Simulation summary

Task: estimate the MACE-MPA-0 (machine-learned potential) result for Al₉MoNbTa [No. 42].
Answer: bulk elastic modulus 155 GPa

Q: What does mBJ give for ClO₄Sb₂Sc [No. 123]?
A: The hole effective mass (harmonic mean over directions) is 0.816 m_0.